Ta2WSiC4 [P3m1], -1.6% biaxial strain in the (0001) plane; DFT-PBEsol; density of states within about 0.2 eV of the Fermi level: 0.487 states/eV per atom; energy relative to the unstrained cell: 6.671 meV/atom; mean in-plane stress, positive in tension: -5.509 GPa
ordered Sn₀.₂₅Ge₀.₁₂₅Si₀.₆₂₅ [P3m1]; TPSS; density of states within about 0.2 eV of the Fermi level: 0.086 states/eV per atom
Y₂Si₃Al₃ [Pmmm]; optB88-vdW; density of states within about 0.2 eV of the Fermi level: 0.413 states/eV per atom
ordered Mg₀.₅Zn₀.₅La [P4/mmm]; PBEsol+SOC; density of states within about 0.2 eV of the Fermi level: 0.889 states/eV per atom; mean Fermi velocity: 3.298 10⁵ m/s
Nb₆InSn [Pm3̄], +1% [001] uniaxial strain; DFT-PBEsol; density of states within about 0.2 eV of the Fermi level: 1.473 states/eV per atom; energy relative to the unstrained cell: 0.920 meV/atom; uniaxial stress, positive in tension: 1.519 GPa
NbSiAs [P4/nmm]; DFT-PBEsol; density of states within about 0.2 eV of the Fermi level: 0.197 states/eV per atom; Drude plasma energy (mean over directions): 2.025 eV; Drude plasma energy (in the basal plane): 2.101 eV; resistivity times mean free path, ρλ (mean over directions): 50.43 10⁻¹⁶ Ω m²; resistivity times mean free path, ρλ (in the basal plane): 45.90 10⁻¹⁶ Ω m²
In₃AlSb₂As₂ [R3m], -2.4% (0001) biaxial strain; DFT-HSE06; density of states within about 0.2 eV of the Fermi level: 0.023 states/eV per atom; energy relative to the unstrained cell: 12.38 meV/atom; mean in-plane stress, positive in tension: -2.823 GPa
ordered Sn₀.₄Ge₀.₂Si₀.₄ [R3̄m]; TM; density of states within about 0.2 eV of the Fermi level: 0.153 states/eV per atom